Computed values

DD-r2SCANH with spin-orbit coupling predicts that CaGa2O(BO3)2 (space group R-3c) has a lowest direct band-to-band transition energy minus band gap in DD-r2SCANH of 0.00 eV.
r2SCAN+rVV10 predicts that KCa₄Hg₂GaC₁₆ (space group P3̄m1, #164) has an E_form of -0.1 eV per atom.
DFT (r2SCAN) predicts that the (113) surface of Bi3GeVMoO12 (space group Fdd2) has a γ_surf of 0.4 J/m2.
r2SCAN+rVV10 gives Cu₂HfI₆ (space group P2₁/c, #14) a bulk modulus of 14 GPa.
DFT (r2SCAN) gives UFeAs (space group Pnma, #62) an E_form of -0.6 eV per atom.
DFT (r2SCAN) predicts that Ir (space group P3̄m1, #164) (face: (0 1 4)) has a ⟨γ⟩_Wulff of 2.58 J/m2, a relative area of the most exposed facet family in the Wulff construction of 30 %, a particle flatness (Wulff model) of 1.08, an elongation of the crystal's equilibrium form of 1, an equilibrium morphology sphericity of 0.91 and a nanoparticle formation energy (size 5 nm) of 0.318 eV per atom.
r2SCAN+rVV10 gives NiB₃₆N₃₆ (space group C2/m, #12) a volume per atom of 9 Å3/atom.
hybrid DFT (HSE06) predicts that ordered In₀.₅Al₀.₅I₂ (space group I4̄, #82) has an E_form of -0.7 eV per atom.
r2SCAN+rVV10 predicts that the (011̄8) face of Y₂ThO₄ClF (space group P3̄m1, #164) has a γ_surf of 0.7 J/m2.
hybrid DFT (HSE06) predicts that La₁₂OCl₃₄ (space group Pm, #6) has a calculated VBM–CBM gap of 5.6 eV.
DFT (r2SCAN) gives K₂VSeO₅F (space group P2₁/c, #14) an E_form of -2.1 eV per atom.
DFT (r2SCAN) predicts that Mg23ZnSb4As4N8 (space group Amm2) has a clamped-ion permittivity ε_∞ computed with the r2SCAN functional of 9.66.
DFT (r2SCAN) predicts that Sr₁₂Al₁₄O₃₃ (space group I4̄, #82) has an E_form of -3.3 eV per atom.
r2SCAN+rVV10 predicts that K₆In₂NHS₅ (space group P1, #1) (without spin polarization) has a calculated VBM–CBM gap of 2.4 eV.
DFT (r2SCAN) gives the (100) face of MgHf₂TaN₄ (space group P4/mmm, #123) a γ_surf of 1.5 J/m2.
rev-vdW-DF2 predicts that the (02-21) surface of BiTe2 (space group P-3m1) (remark: perhaps lowered by a distortion) has a γ_surf of 0.3 J/m2.